1. orthorhombic Rb2AsP2 (Fmmm): r2SCAN+rVV10 b-axis hole effective mass 0.48 mₑ, mh* along a 0.99 mₑ, mh* (∥ c) 1.4 mₑ
2. C2H6S2 (P21/c): r2SCAN+rVV10 mh* along a 2.3 mₑ, b-axis hole effective mass 8.7 mₑ, out-of-plane hole effective mass (⊥ ab) 11 mₑ
3. LaYSe3 (Pnma): r2SCAN+rVV10 mh* along a 0.65 mₑ, b-axis hole effective mass 0.87 mₑ, mh* (∥ c) 1.2 mₑ
4. Cs2OsCl2F4 (Fmmm): r2SCAN+rVV10 mh* along a 3.1 mₑ, mh* (∥ c) 3.7 mₑ
5. triclinic C9H10Br2N2O3 (P-1): r2SCAN+rVV10 effective mass of holes in a direction inclined at 13° to [101] 5.8 mₑ, hole effective mass at 18° from the a axis 16 mₑ
6. rhombohedral HgCa3Cl8 (R-3m): r2SCAN+rVV10 ab-plane hole mass 2.8 mₑ, mh* (∥ c) 1.7 mₑ
7. monoclinic C7H13IO5 (C2): r2SCAN+rVV10 b-axis hole effective mass 3.8 mₑ, mh* along a 5.8 mₑ
8. CaLa2Se4 (I-42d): r2SCAN+rVV10 ab-plane hole mass 0.76 mₑ, mh* (∥ c) 1.2 mₑ
9. C8H5MnO3 (P21/c): r2SCAN+rVV10 b-axis hole effective mass 8.5 mₑ, mh* (5° from a*) 24 mₑ
10. monoclinic C13H9N5O5Zn (C2/c): r2SCAN+rVV10 effective hole mass along a direction tilted 26° from the normal to the a–b plane 5.6 mₑ, effective mass of holes in a direction inclined at 5° to [10−1] 7.8 mₑ, b-axis hole effective mass 13 mₑ
11. C6H9Cl3N2O5Sn (P-1): r2SCAN+rVV10 mh* along a 32 mₑ
12. monoclinic Ge2Br3F (C2/m): r2SCAN+rVV10 b-axis hole effective mass 1.5 mₑ, mh* (5° from a*) 2.0 mₑ, hole effective mass at 5° from the c axis 8.0 mₑ